Calculated properties

formula; space group; case; functional; remark; result
titanium diboride (TiB2); P6/mmm; Nb diffusing by the vacancy mechanism, on the Ti sublattice, in a pair with one Ti vacancy; RPBE on r2SCAN geometries; "not checked against measurements; may not be converged with the cell's size"; vacancy–solute binding energy, positive for attraction 0.25 eV
amorphous indium gallium oxide with an atomic In:Ga ratio of 1:5; -; "Ga atom (neighbours O at 1.84, 1.85, 1.90 and 2.28 Å; H at 1.59 Å; nearest metal Ga at 2.99 Å; 1.59 Å from the defect) at an O vacancy holding one H (charge +1; as H on metal; the missing O was bonded to 3 Ga; nearest metals Ga at 1.8 Å, Ga at 2.0 Å, Ga at 2.1 Å, Ga at 3.1 Å and Ga at 3.6 Å)"; DFT-r2SCAN; "not checked against measurements; a learned potential made the glass; without the cell's charged background, about 0.2 eV higher per unit of positive charge; with the core hole its sign may differ"; "initial-state Ga 1s core-level binding energy shift relative to the Ga average in the defect-free film -0.22 eV; defect-induced initial-state shift in the Ga 1s binding energy of the same atom -0.13 eV"
amorphous gallium zinc oxide with an atomic Ga:Zn ratio of 1:5; -; "Zn atom (neighbours O at 1.86, 1.90 and 1.99 Å; nearest metal Zn at 2.85 Å; 2.22 Å from the defect) at an O vacancy (charge +2; the missing O was bonded to 1 Ga and 3 Zn; nearest metals Zn at 2.2 Å, Zn at 2.4 Å, Zn at 2.8 Å, Ga at 2.9 Å and Ga at 3.1 Å)"; r2SCAN ΔSCF; "not checked against measurements; a learned potential made the glass; includes a lasting rearrangement of the glass; without the cell's charged background, about 0.2 eV higher per unit of positive charge"; Zn 2p core-level shift (CLS) from the mean Zn binding energy in the pristine film 1.36 eV
MgZnO2 in space group Pmc2₁ doped to 1.3×10²¹ cm⁻³ with H on the O sublattice (3.12% of sites); -; ordered alloy, periodic array of neutral dopants, site beside 2 Mg and 2 Zn, at the undoped r2SCAN lattice, site symmetry m, no spin-orbit coupling; TASK on r2SCAN geometries; "not checked against measurements; another form is close in energy, and other methods may prefer it; the mass is rough, as the band is strongly mixed"; Fermi-surface band velocity as a fraction of the undoped band's, corrected for folding by the dopant superlattice 0.72
molybdenum monocarbide (MoC); P-6m2; Sn dopant on a Mo site; DFT-r2SCAN; -; "QTAIM atomic charge q(Sn) 1.36 e; atomic magnetic moment of tin 0 μ_B; trace of the relaxation volume tensor 5.3 Å3; minimum Sn-C distance 2.34 Å; minimum Sn-Mo distance 2.81 Å"
amorphous indium gallium oxide with an atomic In:Ga ratio of 1:2; -; "O atom (bonded to 1 In and 3 Ga; to 1 In and 2 Ga without the defect; 2.40 Å from the defect) at an O vacancy with one H 2.7 Å away (charge -1; as H on metal; the missing O was bonded to 1 In and 2 Ga; the metals nearest to the vacant site are Ga at 0.8 Å, In at 2.3 Å, Ga at 2.8 Å, Ga at 3.2 Å and Ga at 3.5 Å)"; LAK on r2SCAN geometries; "such values missed their lab check; a learned potential made the glass; metals trap two of the electrons, and in HSE06 such forms are almost never as stable as charge +1"; electric quadrupole coupling constant C_Q of the O-17 nucleus 4.24 MHz
wurtzite gallium nitride; P63mc; As–B defect pair (As_{N}–B_{Ga}), charge +1, spin 1/2, about Cs symmetry, nucleus: Ga with 4 N at 1.93 to 2.01 Å, 4.77 Å from the atom with the most spin, mean of 2 alike; r2SCAN on HSE06 geometries; -; "⁶⁹Ga nuclear quadrupole coupling eQV_zz/h 17.4 MHz; Voronoi spin population of the atom 0.010 electrons"
monoclinic gallium oxide; -; Be–Si defect pair (Be_{Ga}–Si_{Ga}), charge +1, spin 1/2, on the Ga site with 4 O at a mean 1.84 Å and the Ga site with 4 O at a mean 1.84 Å, about Cs symmetry, nucleus: Ga with 4 O at 1.83 to 1.87 Å, 3.37 Å from the atom with the most spin, mean of 2 alike; DFT-HSE06; the isotropic part lacks core polarization; "smallest-magnitude principal value of the ⁶⁹Ga hyperfine tensor -2.00 MHz; intermediate-magnitude principal value of the ⁶⁹Ga hyperfine tensor -3.22 MHz; largest-magnitude principal value of the ⁶⁹Ga hyperfine tensor -3.32 MHz"
oxygen vacancy point defect in non-crystalline In2O3; -; -; HISS + transition-state theory with r2SCAN prefactors; "a learned potential made the glass; not checked against measurements; some of HISS's saddles weren't converged"; standard deviation across samples of the Arrhenius activation energy of defect diffusion, charge state +2, 100 to 400 °C 0.21 eV
gas-phase oxidative addition TaHCp2 + GeH4 → TaH2(GeH3)Cp2; -; -; r2SCAN-D4 on a saddle from the learned potential OrbMol-v2; "not checked against measurements; DFT didn't confirm this saddle; strong spin-orbit coupling is left out"; ZPE-uncorrected energy of TS 2 of 2 relative to separated reactants, triplet path 132.9 kJ mol⁻¹
reaction (Cp)* → cyclo[CCHCHCHCH]* + H* on Si-terminated NiSi2(111) precovered with 7.8 O per nm²; -; A = 1.15 nm²; harmonic transition-state theory on optB88-vdW//rev-vdW-DF2; "the same calculation in rev-vdW-DF2 missed its lab check on clean surfaces' barriers; the surface itself rearranges; the layer rearranges into a lower form than its reference; the layer has a lower arrangement that the search missed; counts from the reactant's rearranged layer; the search may have missed a lower arrangement of the layer; may include a further rebuilding of the surface; may be too fast, as any rise to the separated fragments isn't counted"; "log₁₀ of the forward rate constant k_f (s⁻¹) at 200 °C -1.3; log₁₀ of the forward rate constant k_f (s⁻¹) at 300 °C 1.3; log₁₀ of the forward rate constant k_f (s⁻¹) at 400 °C 3.1"
amorphous In-Ga-Zn-O (In:Ga:Zn = 2:1:2); -; "O atom (bonded to 3 In; 2.81 Å from the defect) at an O vacancy (charge 0; the missing O was bonded to 1 In, 1 Ga and 1 Zn; nearest metals Ga at 1.6 Å, In at 1.6 Å, Zn at 2.0 Å, In at 3.3 Å and Zn at 3.4 Å)"; DFT-r2SCAN; "such values missed their lab check; a learned potential made the glass"; "electric quadrupole coupling constant C_Q of the O-17 nucleus 5.09 MHz; quadrupolar asymmetry 0.55"
gaseous Ga(CH2SiMe3)Cl2; -; name: dichloro(trimethylsilylmethyl)gallium; G0W0@ωB97X-D3(BJ)//ωB97X-D3(BJ); -; binding energy of occupied level 1, counted from the highest, with levels of like energy grouped 10.4 eV
hydroxyl-covered (0001) facet of hexagonal-phase La2O3 (10.0 OH/nm²); -; band of the O-H stretch of weakly hydrogen-bonded OH bonded to Hf and two La (one mode per cell) at the reacting site after the step O-HfCl3* + H2O → O-HfCl2(OH)* + HCl (earlier: HfCl4 binds at O-H and loses Cl as HCl), simulation cell of 1.2 nm²; DFT-PBEsol; "not checked against measurements; one of several forms of this termination; the product may have lower forms; rough, from few k-points"; total in-plane IR intensity per cell (both components added) 11 km/mol
bare α-Al2O3(0001); -; Ga atom (bonded to 3 Cl, and to 3 O of the surface) of intact adsorbed GaCl3, coverage 0.73 per nm²; r2SCAN ΔSCF on r2SCAN+rVV10 geometries; "its lab check passed, but had no case like this; its calibration, in a metal, may not carry over"; Ga 2p3/2 core ionization energy (relative to the vacuum level of the surface with no adsorbate, calibrated using one experimental peak) 1124.03 eV
4H-silicon carbide; P63mc; Ga–O defect pair (Ga_{Si}–O_{i}), 4H polytype, charge 0, spin 1/2, on the quasi-cubic site of Si, about Cs symmetry, nucleus: O with 1 C at 1.35 Å, 1 Si at 1.65 Å and 1 Ga at 2.01 Å, part of the defect, 1.35 Å from the atom with the most spin; r2SCAN on HSE06 geometries; -; "eQV_zz/h at the ¹⁷O nucleus 8.01 MHz; Voronoi spin population of the atom 0.095 electrons"
amorphous Al2O3 on amorphous InGaZnO4; -; "O atom (bonded to 4 Al at 1.75 to 2.23 Å; 2.5 Å from the defect's centre; 3.3 Å into the amorphous Al2O3 from the interface) at interstitial O (charge -2; 1.8 Å into the amorphous Al2O3 from the interface) in a stack"; HSE06 ΔSCF; "atoms' shifts narrowly missed their lab check; one small model of the interface; includes a wider rearrangement of the stack; atoms move off their sites"; ΔE_B(O 1s) referenced to the average line position inside the a-Al2O3 layer without the defect -0.54 eV
amorphous In-Ga-Zn oxide (In:Ga:Zn = 2:1:3); -; "O atom (bonded to 1 In and 3 Zn; 3.36 Å from the defect) at an O vacancy (charge +2; the missing O was bonded to 1 Ga and 3 Zn; nearest metals Zn at 2.2 Å, Ga at 2.2 Å, Zn at 2.2 Å, Zn at 2.6 Å and Ga at 3.2 Å)"; HSE06 on r2SCAN geometries; "such values missed their lab check; a learned potential made the glass; includes a lasting rearrangement of the glass"; electric quadrupole coupling constant C_Q of the O-17 nucleus -2.06 MHz
amorphous indium zinc oxide with an atomic In:Zn ratio of 1:1; -; "In atom (bonded to 5 O; to 6 O without the defect; 2.39 Å from the defect) at an O vacancy (charge 0; the missing O was bonded to 4 In; nearest metals In at 1.4 Å, In at 2.0 Å, In at 2.4 Å, In at 2.5 Å and Zn at 3.3 Å)"; LAK on r2SCAN geometries; "such values missed their lab check, which had only other elements; a learned potential made the glass"; ¹¹⁵In NQCC (C_Q) -234 MHz
gas-phase insertion reaction of SiF2 with VCl4 giving V(SiClF2)Cl3; -; -; PW6B95-D3(BJ)//ωB97X-D3(BJ); the same calculation in ωB97M-V missed its lab check on transition metals' reaction enthalpies; enthalpy change of the reaction at 298 K -116.4 kJ mol⁻¹
(0001)-oriented crystalline SiO2 (α-quartz) with 9.7 geminal surface hydroxyls per nm²; -; "Cl atom (bonded to In; one of 3 alike) of intact adsorbed InCl3, adsorbed at a surface density of 0.70 × 10¹⁴ per cm²"; HSE06 ΔSCF on r2SCAN+rVV10 geometries; its lab check passed, but had no case like this; Cl 2p3/2 core ionization energy (relative to the vacuum level of the surface with no adsorbate, calibrated using one experimental peak) 204.53 eV
proton dissociation step [Fe(C2H8N2)(H2O)4]^2+ <=> [Fe(C2H8N2)(OH)(H2O)3]^+ + H^+ in water; -; ligand, in any protonation state: ethylenediamine; ωB97M-V/SMD//B3LYP-D4 with no outer waters and a literature proton hydration energy; "this method missed its lab check; the method's mean absolute error on like measurements is 4.1 log units"; "ionisation constant pKa at 25 °C 8.6; Δ_rG⦵(25 °C) 49.0 kJ mol⁻¹"
tungsten carbide (WC); P-6m2; freestanding 0.71-nm-thick (0001)-oriented thin film, 5 atomic layers thick, W-terminated top and bottom, top side covered with 6.8 ordered F adatoms per nm², current in the [1-100] direction at 300 K; RPBE on rescaled r2SCAN geometries; not checked against measurements; "ballistic conductance per unit width 5.63 G₀/nm; Sharvin conductance per unit cross section G_Sh/A 0.610 ×10¹⁵ S/m²; (G_bal/A)/(G_bal/A)_bulk 2.22; fraction of bulk conductivity at the same constant scattering time 1.53; ballistic conductance ratio G/G_clean (same crystallographic direction) 1.09"
gaseous AlOCl2; -; name: dichlorooxoaluminium; G0W0@ωB97X-D3(BJ)//ωB97X-D3(BJ); not checked against measurements; "binding energy of occupied level 1, counted from the highest, with levels of like energy grouped 12.5 eV; binding energy of occupied level 2, counted from the highest, with levels of like energy grouped 12.7 eV; binding energy of occupied level 3, counted from the highest, with levels of like energy grouped 12.9 eV; binding energy of occupied level 4, counted from the highest, with levels of like energy grouped 13.0 eV; binding energy of occupied level 5, counted from the highest, with levels of like energy grouped 13.0 eV; binding energy of occupied level 6, counted from the highest, with levels of like energy grouped 13.4 eV"